Computed values

Ga3PSb2 (#156), under +1.5% shear between [0001] and [11-20]
functional: LAK
electronic density of states near the Fermi level (within about 0.2 eV): 0.020 states/eV per atom

ScZr3Ge2 (P-4m2)
functional: HSE06
electronic density of states near the Fermi level (within about 0.2 eV): 0.608 states/eV per atom

YZr2N3 (#139), (001) in-plane biaxial strain of +1%, no out-of-plane cell relaxation
functional: HSE06
electronic density of states near the Fermi level (within about 0.2 eV): 0.204 states/eV per atom
ΔE vs. the undeformed cell: 4.496 meV per atom
average in-plane stress (σ_xx + σ_yy)/2 (tensile > 0): 5.522 GPa

Cu3Ge (I4/mmm)
functional: r2SCAN+SOC
electronic density of states near the Fermi level (within about 0.2 eV): 0.244 states/eV per atom
mean magnitude of the group velocity on the Fermi surface: 8.930 10⁵ m/s

NbTa2Mo5 (#139)
functional: rev-vdW-DF2
electronic density of states near the Fermi level (within about 0.2 eV): 0.507 states/eV per atom

Ti2NbMg (#123), fixed Ti2NbIn cell
functional: PBEsol
electronic density of states near the Fermi level (within about 0.2 eV): 1.232 states/eV per atom
mean magnitude of the group velocity on the Fermi surface: 2.701 10⁵ m/s
ħω_p (directional average): 4.021 eV
in-plane Drude plasma frequency: 4.102 eV
unscreened plasma frequency along c: 3.854 eV
orientation-averaged ρλ product: 9.837 10⁻¹⁶ Ω m²

GaAlAsN (#156)
functional: TASK
electronic density of states near the Fermi level (within about 0.2 eV): 0.090 states/eV per atom

Mo4WRu3 (I4/mmm)
functional: LDA+SOC
electronic density of states near the Fermi level (within about 0.2 eV): 1.399 states/eV per atom

TiBiS2 (#187), fixed TiBiSe2 cell
functional: PBEsol
electronic density of states near the Fermi level (within about 0.2 eV): 0.553 states/eV per atom
mean magnitude of the group velocity on the Fermi surface: 4.633 10⁵ m/s
degree of spin polarisation around E_F: 2.06 %
maximum spin magnetic moment on a single atom: 0.506 μ_B

NbAuAl (#107)
functional: r2SCAN
electronic density of states near the Fermi level (within about 0.2 eV): 0.540 states/eV per atom
mean magnitude of the group velocity on the Fermi surface: 4.027 10⁵ m/s
ħω_p (directional average): 4.150 eV
in-plane Drude plasma frequency: 4.675 eV
unscreened plasma frequency along c: 2.819 eV
orientation-averaged ρλ product: 13.06 10⁻¹⁶ Ω m²

SrAg2Al3 (#191)
functional: SG4
electronic density of states near the Fermi level (within about 0.2 eV): 0.294 states/eV per atom
Hill-averaged shear modulus G_H: 49.44 GPa
polycrystalline Young's modulus (Hill): 122.0 GPa
elastic stiffness c11: 131.2 GPa
elastic stiffness c12: 39.54 GPa
elastic stiffness c13: 47.38 GPa

MoPt3 (#221), fixed CrPt3 cell
functional: r2SCAN+SOC
electronic density of states near the Fermi level (within about 0.2 eV): 0.713 states/eV per atom
maximum spin magnetic moment on a single atom: 1.573 μ_B
maximum magnitude of the site-projected orbital moment: 0.031 μ_B

Ga2PBi (P3m1)
functional: LDA (VWN)
electronic density of states near the Fermi level (within about 0.2 eV): 0.167 states/eV per atom
mean magnitude of the group velocity on the Fermi surface: 3.498 10⁵ m/s

V2NiSi2 (#127), fixed Ti2NiSi2 cell
functional: r2SCAN+rVV10
electronic density of states near the Fermi level (within about 0.2 eV): 0.820 states/eV per atom

SrCaSc2As2O2 (#6)
functional: N12
electronic density of states near the Fermi level (within about 0.2 eV): 0.031 states/eV per atom

HfRhPdAg (Pmmm)
functional: HSE06
electronic density of states near the Fermi level (within about 0.2 eV): 0.139 states/eV per atom
Hill-averaged shear modulus G_H: 79.25 GPa
polycrystalline Young's modulus (Hill): 207.4 GPa
Poisson's ratio (Hill): 0.308
longitudinal sound speed in the polycrystalline material: 4.726 km s⁻¹
transverse wave speed c_T in a polycrystalline solid: 2.488 km s⁻¹

Ba2LuWO6 (#12)
functional: r2SCAN+D3(BJ)-ATM
electronic density of states near the Fermi level (within about 0.2 eV): 0.301 states/eV per atom

RhSn2 (#225), (001) in-plane biaxial strain of +1%
functional: HISS
electronic density of states near the Fermi level (within about 0.2 eV): 0.294 states/eV per atom
mean magnitude of the group velocity on the Fermi surface: 10.41 10⁵ m/s
ΔE vs. the undeformed cell: 2.470 meV per atom
average in-plane stress (σ_xx + σ_yy)/2 (tensile > 0): 1.717 GPa

IrZnCuGa (F-43m)
functional: MS0
electronic density of states near the Fermi level (within about 0.2 eV): 0.380 states/eV per atom
mean magnitude of the group velocity on the Fermi surface: 8.177 10⁵ m/s

AgAl7 (#12), fixed CuAl7 cell
functional: PBEsol
electronic density of states near the Fermi level (within about 0.2 eV): 0.366 states/eV per atom

LuPdSn (#189)
functional: HSE06
electronic density of states near the Fermi level (within about 0.2 eV): 0.278 states/eV per atom

Ba2N2H (#15), (001) in-plane biaxial strain of +2%
functional: PBEsol
electronic density of states near the Fermi level (within about 0.2 eV): 0.390 states/eV per atom
ΔE vs. the undeformed cell: 1.928 meV per atom
average in-plane stress (σ_xx + σ_yy)/2 (tensile > 0): 0.847 GPa

Ti3Mn2Fe (#123), (001) in-plane biaxial strain of +3%, no out-of-plane cell relaxation
functional: PBEsol+SOC
electronic density of states near the Fermi level (within about 0.2 eV): 0.824 states/eV per atom
maximum spin magnetic moment on a single atom: 0.917 μ_B
maximum magnitude of the site-projected orbital moment: 0.012 μ_B

Pb4CGe3 (#115)
functional: HSE06
electronic density of states near the Fermi level (within about 0.2 eV): 0.208 states/eV per atom

EuAgSn3 (#107)
functional: HISS
electronic density of states near the Fermi level (within about 0.2 eV): 0.242 states/eV per atom
degree of spin polarisation around E_F: 6.11 %
maximum spin magnetic moment on a single atom: 7.042 μ_B

Pt3Al (Pm-3m), -3.6% biaxial strain in the (001) plane, other dimensions held
functional: r2SCAN
electronic density of states near the Fermi level (within about 0.2 eV): 0.581 states/eV per atom
mean magnitude of the group velocity on the Fermi surface: 4.282 10⁵ m/s
ΔE vs. the undeformed cell: 74.32 meV per atom
average in-plane stress (σ_xx + σ_yy)/2 (tensile > 0): -24.96 GPa

Ti2TaAl5 (#47)
functional: r2SCAN
electronic density of states near the Fermi level (within about 0.2 eV): 0.369 states/eV per atom

Cu2Al (Fm-3m)
functional: r2SCAN
electronic density of states near the Fermi level (within about 0.2 eV): 0.376 states/eV per atom
mean magnitude of the group velocity on the Fermi surface: 11.43 10⁵ m/s

SrMgCu2Hg2 (#164)
functional: PBEsol
electronic density of states near the Fermi level (within about 0.2 eV): 0.411 states/eV per atom
Hill-averaged shear modulus G_H: 22.53 GPa
polycrystalline Young's modulus (Hill): 59.98 GPa
elastic stiffness c11: 113.2 GPa
elastic stiffness c12: 67.26 GPa
elastic stiffness c13: 32.23 GPa

BaAg2NbS4 (I222)
functional: HSE06
electronic density of states near the Fermi level (within about 0.2 eV): 0.374 states/eV per atom

YRh2Sn (#139), under +3% shear between [110] and [001]
functional: HSE06
electronic density of states near the Fermi level (within about 0.2 eV): 0.260 states/eV per atom
mean magnitude of the group velocity on the Fermi surface: 7.646 10⁵ m/s
ΔE vs. the undeformed cell: 3.462 meV per atom
tangential stress: 2.121 GPa

W2B3 (#44)
functional: AM05
electronic density of states near the Fermi level (within about 0.2 eV): 0.266 states/eV per atom